Simulation summary

We ran TM on TiPdNiAl (space group P6̄m2, No. 187) and found that its density of states within about 0.2 eV of the Fermi energy is 0.718 states/eV per atom. We ran HSE on LaCoGe3 (space group I4mm) and found that its density of states within about 0.2 eV of the Fermi energy is 0.256 states/eV per atom. We ran PBEsol+U+SOC on GdCoPbSi₂ (space group Aem2, No. 39) and found that its density of states within about 0.2 eV of the Fermi energy is 0.409 states/eV per atom, its maximum site-projected spin moment is 6.867 μB and its magnitude of the largest atomic orbital magnetic moment is 0.004 μB. We ran SCAN on PtPdSi₂ (space group P2₁/m, No. 11) ((100) biaxial strain, ε = -3%) and found that its density of states within about 0.2 eV of the Fermi energy is 0.243 states/eV per atom. When Mg₂Al (space group P2₁/m, No. 11) is calculated with LDA (VWN), the density of states within about 0.2 eV of the Fermi energy is 0.448 states/eV per atom. We ran BLYP on Fe₅Pt₃ (space group I4/mmm, No. 139) (using the Fe₅Co₃ cell parameters) and found that its density of states within about 0.2 eV of the Fermi energy is 1.392 states/eV per atom, its spin polarization near the Fermi level is -44.99 % and its maximum site-projected spin moment is 2.439 μB. We ran GGA-PBEsol on Sc₃Cu₂Zn (space group P4/mmm, No. 123) and found that its density of states within about 0.2 eV of the Fermi energy is 0.738 states/eV per atom. We ran MGGAC on Mo₆SnPb (space group Pm3̄, No. 200) and found that its density of states within about 0.2 eV of the Fermi energy is 0.552 states/eV per atom. We ran r²SCAN on Cu2HgGeSeTe3 (space group Cm) (+2.4% biaxial strain in the (001) plane) and found that its density of states within about 0.2 eV of the Fermi energy is 0.058 states/eV per atom, its elastic strain energy is 5.317 meV atom⁻¹ and its mean biaxial stress (tension positive) is 1.324 GPa. When RuRh₈ (space group I4/mmm, No. 139) is calculated with r²SCAN, the density of states within about 0.2 eV of the Fermi energy is 1.075 states/eV per atom. When Sn₅Pb₂Si₃ (space group Imm2, No. 44) ((001) biaxial strain, ε = +1%) is calculated with GGA-PBEsol, the density of states within about 0.2 eV of the Fermi energy is 0.178 states/eV per atom, the elastic strain energy is 1.114 meV atom⁻¹ and the mean biaxial stress (tension positive) is 0.588 GPa. We ran rVV10 on HgGeTe (space group P3m1, No. 156) and found that its density of states within about 0.2 eV of the Fermi energy is 0.122 states/eV per atom, its G_VRH is 10.05 GPa, its Young's modulus (Voigt–Reuss–Hill average) is 26.20 GPa, its elastic modulus C11 is 45.91 GPa, its elastic modulus C12 is 11.18 GPa and its elastic modulus C13 is 17.86 GPa. When Zr₃Ga₅ (space group Pmmm, No. 47) is calculated with MVS, the density of states within about 0.2 eV of the Fermi energy is 0.443 states/eV per atom. When PbHg₂Te₃ (space group P3̄m1, No. 164) is calculated with HSE, the density of states within about 0.2 eV of the Fermi energy is 0.223 states/eV per atom. We ran OFR2 on PdTlSe (space group C2/m, No. 12) and found that its density of states within about 0.2 eV of the Fermi energy is 0.130 states/eV per atom. When BaPt₃Cu₂ (space group P6/mmm, No. 191) (+1.2% [0001] uniaxial strain) is calculated with HSE, the density of states within about 0.2 eV of the Fermi energy is 0.214 states/eV per atom, the elastic strain energy is 1.432 meV atom⁻¹ and the uniaxial stress σ (positive in tension) is 2.128 GPa. When Y₂Ni₃ZnGe₄ (space group P4̄m2, No. 115) is calculated with LDA, the density of states within about 0.2 eV of the Fermi energy is 0.383 states/eV per atom. When Nb3Au (space group Pm-3n) (+1.5% uniaxial strain along [001], other dimensions held) is calculated with GGA-PBEsol, the density of states within about 0.2 eV of the Fermi energy is 1.457 states/eV per atom, the elastic strain energy is 3.819 meV atom⁻¹ and the uniaxial stress σ (positive in tension) is 5.209 GPa. When V₅Pd (space group P4/mmm, No. 123) ((001) plane strained biaxially by +1.6%, remaining dimensions unchanged) is calculated with OFR2, the density of states within about 0.2 eV of the Fermi energy is 1.121 states/eV per atom. We ran r²SCAN on VAu₅As (space group P4/mmm, No. 123) (remark: not the ground state) and found that its density of states within about 0.2 eV of the Fermi energy is 0.725 states/eV per atom, its spin polarization near the Fermi level is 46.37 %, its maximum site-projected spin moment is 2.659 μB and its orbital moment of the most magnetic element is 0.060 μB. We ran TASK on YWO₄ (space group Cmmm, No. 65) ((010) plane strained biaxially by +3%, remaining dimensions unchanged) and found that its density of states within about 0.2 eV of the Fermi energy is 0.419 states/eV per atom. We ran r²SCAN on Lu3O (space group P63/mcm) (-0.8% biaxial strain in the (10-10) plane) and found that its density of states within about 0.2 eV of the Fermi energy is 0.852 states/eV per atom, its elastic strain energy is 1.295 meV atom⁻¹ and its mean biaxial stress (tension positive) is -1.204 GPa. When RuCo₈ (space group I4/mmm, No. 139) is calculated with GGA-PBEsol, the density of states within about 0.2 eV of the Fermi energy is 1.325 states/eV per atom, the spin polarization near the Fermi level is -39.93 % and the maximum site-projected spin moment is 1.702 μB. We ran r²SCAN+rVV10 on Pd7Pb (space group Fm-3m) and found that its density of states within about 0.2 eV of the Fermi energy is 1.187 states/eV per atom. We ran LDA on Sc4Y3Te (space group Cmmm) and found that its density of states within about 0.2 eV of the Fermi energy is 1.757 states/eV per atom. We ran r²SCAN on Cu₃Sb (space group P6₃/mmc, No. 194) and found that its density of states within about 0.2 eV of the Fermi energy is 0.236 states/eV per atom. When Li₇Cu (space group Cmmm, No. 65) (+3% [010]/[100] shear strain) is calculated with r²SCAN, the density of states within about 0.2 eV of the Fermi energy is 0.348 states/eV per atom, the elastic strain energy is 0.383 meV atom⁻¹ and the shear component of the stress tensor is 0.282 GPa. We ran SOGGA on Ag₂GeO₃ (space group Imm2, No. 44) and found that its density of states within about 0.2 eV of the Fermi energy is 0.091 states/eV per atom. We ran PBEsol+SOC on RePd₆Au₂ (space group C2/m, No. 12) and found that its density of states within about 0.2 eV of the Fermi energy is 1.099 states/eV per atom. When CrPt7 (space group Fm-3m) is calculated with r²SCAN, the density of states within about 0.2 eV of the Fermi energy is 1.412 states/eV per atom, the G_VRH is 70.10 GPa, the Young's modulus (Voigt–Reuss–Hill average) is 192.6 GPa, the elastic modulus C11 is 325.5 GPa, the elastic modulus C12 is 218.0 GPa and the elastic modulus C44 is 83.77 GPa. When Ag₂In₂GaSn₃ (space group C222, No. 21) ((100) plane strained biaxially by +2%, remaining dimensions unchanged) is calculated with r²SCAN (remark: doubtful), the density of states within about 0.2 eV of the Fermi energy is 0.328 states/eV per atom. When BaPbNCl (space group Pmm2, No. 25) (at a pressure of 3 GPa) is calculated with vdW-DF3-opt1, the density of states within about 0.2 eV of the Fermi energy is 0.241 states/eV per atom and the avg. Fermi velocity vF is 4.428 10⁵ m/s.